Computed values

## amorphous Ga-Zn-O with Ga:Zn = 5:1, Ga atom (neighbours O at 1.85, 1.89 and 1.91 Å; nearest metal Ga at 3.04 Å; 1.89 Å from the defect) with the most spin in its sphere at an O vacancy (charge +1; the missing O was bonded to 2 Ga and 1 Zn; nearest metals Ga at 1.9 Å, Ga at 2.0 Å, Zn at 2.5 Å, Ga at 3.0 Å and Ga at 3.2 Å)
LAK on r2SCAN geometries results
remark: a learned potential made the glass; this form is never the stable one in HSE06
site-projected s spin magnetisation (PAW sphere): 0.101 electrons
on-site p spin magnetisation within the PAW radius: 0.084 electrons
l = 2 spin population in the atom's PAW augmentation sphere: 0.014 electrons

## amorphous In-Zn oxide (In:Zn = 5:1), In atom (neighbours O at 2.15, 2.16, 2.17 and 2.23 Å; nearest metal Zn at 2.95 Å; 1.94 Å from the defect) with the most spin in its sphere at an O vacancy (charge +1; the missing O was bonded to 4 In; nearest metals In at 1.9 Å, In at 2.1 Å, In at 2.4 Å, In at 2.9 Å and In at 3.7 Å)
HSE06 on r2SCAN geometries results
remark: a learned potential made the glass; it may ionize in a larger cell; this form is never the stable one in HSE06
site-projected s spin magnetisation (PAW sphere): 0.117 electrons
on-site p spin magnetisation within the PAW radius: 0.060 electrons
l = 2 spin population in the atom's PAW augmentation sphere: 0.008 electrons

## amorphous 1:3:6 indium-gallium-zinc oxide, Zn atom (neighbours O at 1.88, 1.92 and 2.03 Å; H at 1.72 Å; nearest metal Zn at 2.69 Å; 1.72 Å from the defect) at an O vacancy holding two H (charge +1; as two H on metals; the missing O was bonded to 4 Zn; nearest metals Zn at 1.8 Å, Zn at 2.1 Å, Zn at 2.5 Å, Zn at 2.8 Å and Ga at 3.4 Å)
LAK on r2SCAN geometries results
remark: a learned potential made the glass; the structure isn't a minimum in HSE06; this form is never the stable one in HSE06
site-projected s spin magnetisation (PAW sphere): -0.005 electrons
on-site p spin magnetisation within the PAW radius: 0.004 electrons
l = 2 spin population in the atom's PAW augmentation sphere: 0.031 electrons

## amorphous Ga-Zn oxide (Ga:Zn = 1:1), Zn atom (neighbours O at 1.97, 1.99, 1.99 and 2.04 Å; nearest metal Ga at 2.77 Å; 5.29 Å from the defect) at an O vacancy (charge +1; the missing O was bonded to 2 Ga and 1 Zn; nearest metals Ga at 1.5 Å, Ga at 2.0 Å, Zn at 2.1 Å, Ga at 3.3 Å and Ga at 3.4 Å)
HSE06 on r2SCAN geometries results
remark: a learned potential made the glass; this form is never the stable one in HSE06
site-projected s spin magnetisation (PAW sphere): 0.002 electrons
on-site p spin magnetisation within the PAW radius: 0.002 electrons
l = 2 spin population in the atom's PAW augmentation sphere: 0.001 electrons

## amorphous 2:3:1 indium-gallium-zinc oxide, In atom (neighbours O at 2.04, 2.04, 2.05 and 2.07 Å; nearest metal Zn at 3.21 Å; 3.02 Å from the defect) at an O vacancy (charge +1; the missing O was bonded to 2 In and 1 Ga; nearest metals In at 2.3 Å, In at 2.4 Å, Ga at 2.9 Å, In at 3.0 Å and Zn at 3.4 Å)
r2SCAN meta-GGA results
remark: a learned potential made the glass; it may ionize in a larger cell; this form is never the stable one in HSE06
site-projected s spin magnetisation (PAW sphere): 0.006 electrons
on-site p spin magnetisation within the PAW radius: 0.000 electrons
l = 2 spin population in the atom's PAW augmentation sphere: 0.000 electrons

## amorphous InGaZnO4 (cooled at 3 K/ps), O atom (neighbours Ga at 1.81 Å (which has 4 O), Zn at 1.98 Å (4 O), In at 2.10 Å (5 O); 3.25 Å from the defect) at an O vacancy (charge +1; the missing O was bonded to 2 In and 1 Ga; nearest metals Ga at 1.7 Å, In at 1.9 Å, In at 2.4 Å, Zn at 3.2 Å and Zn at 3.3 Å)
HSE06 on r2SCAN geometries results
remark: a learned potential made the glass; this form is never the stable one in HSE06
site-projected s spin magnetisation (PAW sphere): 0.005 electrons
on-site p spin magnetisation within the PAW radius: 0.059 electrons

## amorphous 1:3:2 indium-gallium-zinc oxide, Ga atom (neighbours O at 1.79, 1.82, 1.85 and 1.89 Å; nearest metal Ga at 3.08 Å; 3.15 Å from the defect) at interstitial H (charge 0; as H on metal; nearest metals Zn at 1.8 Å, Ga at 2.4 Å, Ga at 2.6 Å, Ga at 3.1 Å and Ga at 3.3 Å)
r2SCAN meta-GGA results
remark: a learned potential made the glass; this form is never the stable one in HSE06
site-projected s spin magnetisation (PAW sphere): -0.001 electrons
on-site p spin magnetisation within the PAW radius: -0.001 electrons
l = 2 spin population in the atom's PAW augmentation sphere: 0.002 electrons

## amorphous In-Ga oxide (In:Ga = 1:5), In atom (neighbours O at 2.13, 2.16, 2.20, 2.25 and 2.39 Å; nearest metal Ga at 3.00 Å; 2.0 Å from the defect) with the most spin in its sphere at an O vacancy (charge +1; the missing O was bonded to 1 In and 2 Ga; nearest metals In at 2.0 Å, Ga at 2.0 Å, Ga at 3.1 Å, Ga at 3.1 Å and Ga at 3.5 Å)
r2SCAN meta-GGA results
remark: a learned potential made the glass; this form is never the stable one in HSE06
site-projected s spin magnetisation (PAW sphere): 0.098 electrons
on-site p spin magnetisation within the PAW radius: 0.052 electrons
l = 2 spin population in the atom's PAW augmentation sphere: 0.008 electrons

## amorphous 3:1:2 indium-gallium-zinc oxide, O atom (neighbours Zn at 1.97 Å (which has 4 O), Zn at 2.02 Å (5 O), In at 2.13 Å (3 O), Ga at 2.13 Å (5 O); 3.03 Å from the defect) at an O vacancy (charge +1; the missing O was bonded to 1 In, 2 Ga and 1 Zn; nearest metals In at 1.8 Å, Ga at 2.1 Å, Zn at 2.1 Å, Ga at 2.2 Å and In at 3.8 Å)
LAK on r2SCAN geometries results
remark: a learned potential made the glass; it may ionize in a larger cell; this form is never the stable one in HSE06
site-projected s spin magnetisation (PAW sphere): 0.005 electrons
on-site p spin magnetisation within the PAW radius: 0.055 electrons

## amorphous Ga-Zn-O with Ga:Zn = 1:2, O atom (neighbours Ga at 1.85 Å (which has 3 O), Ga at 1.92 Å (4 O), Ga at 1.94 Å (4 O); 2.56 Å from the defect) at an O vacancy (charge +1; the missing O was bonded to 1 Ga and 2 Zn; nearest metals Zn at 1.6 Å, Ga at 1.8 Å, Zn at 2.4 Å, Ga at 3.2 Å and Zn at 3.4 Å)
HSE06 on r2SCAN geometries results
remark: a learned potential made the glass; this form is never the stable one in HSE06
site-projected s spin magnetisation (PAW sphere): 0.006 electrons
on-site p spin magnetisation within the PAW radius: 0.051 electrons

## amorphous In-Ga-O with In:Ga = 2:1, O atom (neighbours Ga at 2.02 Å (which has 5 O), In at 2.07 Å (4 O), In at 2.11 Å (5 O); 2.94 Å from the defect) at an O vacancy (charge +1; the missing O was bonded to 4 In; nearest metals In at 2.1 Å, In at 2.2 Å, In at 2.4 Å, In at 2.5 Å and Ga at 3.4 Å)
r2SCAN meta-GGA results
remark: a learned potential made the glass; it may ionize in a larger cell; this form is never the stable one in HSE06
site-projected s spin magnetisation (PAW sphere): 0.006 electrons
on-site p spin magnetisation within the PAW radius: 0.055 electrons

## amorphous Ga2O3, Ga atom (neighbours O at 1.90, 1.93, 1.94, 1.98 and 2.01 Å; nearest metal Ga at 2.81 Å; 5.56 Å from the defect) at interstitial H (charge 0; as a hydroxyl; nearest metals Ga at 2.4 Å, Ga at 2.6 Å, Ga at 2.6 Å, Ga at 3.2 Å and Ga at 3.2 Å)
HSE06 on r2SCAN geometries results
remark: a learned potential made the glass; this form is never the stable one in HSE06
site-projected s spin magnetisation (PAW sphere): 0.004 electrons
on-site p spin magnetisation within the PAW radius: 0.002 electrons
l = 2 spin population in the atom's PAW augmentation sphere: 0.001 electrons

## amorphous Ga-Zn-O with Ga:Zn = 2:1, Ga atom (neighbours O at 1.85, 1.88, 1.89 and 1.96 Å; H at 1.88 and 2.13 Å; nearest metal Ga at 2.98 Å; 1.88 Å from the defect) at an O vacancy holding two H (charge +1; as two H on metals; the missing O was bonded to 2 Ga and 1 Zn; nearest metals Zn at 1.8 Å, Ga at 1.9 Å, Ga at 2.2 Å, Ga at 3.0 Å and Ga at 3.3 Å)
r2SCAN meta-GGA results
remark: a learned potential made the glass; the structure isn't a minimum in HSE06; this form is never the stable one in HSE06
site-projected s spin magnetisation (PAW sphere): -0.003 electrons
on-site p spin magnetisation within the PAW radius: 0.002 electrons
l = 2 spin population in the atom's PAW augmentation sphere: 0.012 electrons

## amorphous In-Zn oxide (In:Zn = 1:1), Zn atom (neighbours O at 1.93, 1.99 and 1.99 Å; nearest metal Zn at 2.83 Å; 1.96 Å from the defect) at an O vacancy (charge +1; the missing O was bonded to 1 In and 2 Zn; nearest metals Zn at 1.7 Å, Zn at 2.0 Å, In at 2.4 Å, In at 3.4 Å and Zn at 3.6 Å)
HSE06 on r2SCAN geometries results
remark: a learned potential made the glass; the structure isn't a minimum in HSE06; it may ionize in a larger cell; this form is never the stable one in HSE06
site-projected s spin magnetisation (PAW sphere): 0.045 electrons
on-site p spin magnetisation within the PAW radius: 0.047 electrons
l = 2 spin population in the atom's PAW augmentation sphere: 0.007 electrons

## amorphous 2:1:2 indium-gallium-zinc oxide, O atom (neighbours In at 2.05 Å (which has 4 O), Zn at 2.06 Å (4 O), In at 2.16 Å (5 O), In at 2.38 Å (6 O); 2.68 Å from the defect) at interstitial H (charge 0; as H on metal; nearest metals Zn at 1.7 Å, Ga at 3.0 Å, Zn at 3.4 Å, In at 3.4 Å and In at 3.5 Å)
LAK on r2SCAN geometries results
remark: a learned potential made the glass; the structure isn't a minimum in HSE06; this form is never the stable one in HSE06
site-projected s spin magnetisation (PAW sphere): 0.004 electrons
on-site p spin magnetisation within the PAW radius: 0.077 electrons

## amorphous In-Ga-O with In:Ga = 1:2, H atom (neighbours In at 2.05 Å (which has 6 O), In at 2.19 Å (5 O); nearest O at 1.81 and 2.40 Å) at an O vacancy holding two H (charge +1; as two H on metals; the missing O was bonded to 1 In and 2 Ga; nearest metals Ga at 1.8 Å, In at 2.4 Å, In at 3.1 Å, Ga at 3.3 Å and Ga at 3.4 Å)
LAK on r2SCAN geometries results
remark: a learned potential made the glass; this form is never the stable one in HSE06
site-projected s spin magnetisation (PAW sphere): 0.207 electrons

## amorphous 1:1:2 indium-gallium-zinc oxide, In atom (neighbours O at 2.12, 2.14, 2.22, 2.28 and 2.32 Å; nearest metal Zn at 2.93 Å; 2.12 Å from the defect) with the most spin in its sphere at an O vacancy (charge +1; the missing O was bonded to 2 In and 2 Zn; nearest metals Zn at 2.0 Å, In at 2.1 Å, In at 2.3 Å, Zn at 2.5 Å and In at 3.2 Å)
HSE06 on r2SCAN geometries results
remark: a learned potential made the glass; this form is never the stable one in HSE06
site-projected s spin magnetisation (PAW sphere): 0.067 electrons
on-site p spin magnetisation within the PAW radius: 0.038 electrons
l = 2 spin population in the atom's PAW augmentation sphere: 0.006 electrons

## amorphous In-Zn-O with In:Zn = 2:1, Zn atom (neighbours O at 1.92, 1.97 and 2.07 Å; nearest metal Zn at 2.70 Å; 1.84 Å from the defect) at an O vacancy (charge +1; the missing O was bonded to 1 In and 2 Zn; nearest metals Zn at 1.8 Å, In at 2.1 Å, Zn at 2.5 Å, In at 3.5 Å and In at 3.5 Å)
LAK on r2SCAN geometries results
remark: a learned potential made the glass; this form is never the stable one in HSE06
site-projected s spin magnetisation (PAW sphere): 0.042 electrons
on-site p spin magnetisation within the PAW radius: 0.055 electrons
l = 2 spin population in the atom's PAW augmentation sphere: 0.010 electrons

## amorphous Ga-Zn-O with Ga:Zn = 1:5, O atom (neighbours Ga at 1.84 Å (which has 3 O), Zn at 2.00 Å (4 O), Zn at 2.04 Å (4 O), Zn at 2.22 Å (4 O); 2.8 Å from the defect) at an O vacancy (charge +1; the missing O was bonded to 1 Ga and 2 Zn; nearest metals Ga at 1.8 Å, Zn at 1.9 Å, Zn at 2.0 Å, Zn at 3.2 Å and Ga at 3.2 Å)
r2SCAN meta-GGA results
remark: a learned potential made the glass; this form is never the stable one in HSE06
site-projected s spin magnetisation (PAW sphere): 0.006 electrons
on-site p spin magnetisation within the PAW radius: 0.063 electrons

## amorphous 1:2:1 indium-gallium-zinc oxide, H atom (neighbours Zn at 1.70 Å (which has 4 O); nearest O at 2.33 and 2.47 Å) with the most spin in its sphere at interstitial H (charge 0; as H on metal; nearest metals Zn at 1.7 Å, Ga at 2.5 Å, Ga at 2.8 Å, Ga at 2.9 Å and In at 2.9 Å)
LAK on r2SCAN geometries results
remark: a learned potential made the glass; this form is never the stable one in HSE06
site-projected s spin magnetisation (PAW sphere): 0.262 electrons

## amorphous In-Ga-Zn oxide (In:Ga:Zn = 4:1:1), In atom (neighbours O at 2.03, 2.08, 2.08 and 2.08 Å; nearest metal Zn at 3.02 Å; 2.51 Å from the defect) at an O vacancy holding one H (charge 0; as H on metal; the missing O was bonded to 3 In and 1 Ga; nearest metals In at 1.8 Å, In at 1.9 Å, In at 2.5 Å, In at 3.3 Å and In at 3.4 Å)
LAK on r2SCAN geometries results
remark: a learned potential made the glass; it may ionize in a larger cell; this form is never the stable one in HSE06
site-projected s spin magnetisation (PAW sphere): 0.001 electrons
on-site p spin magnetisation within the PAW radius: -0.002 electrons
l = 2 spin population in the atom's PAW augmentation sphere: 0.000 electrons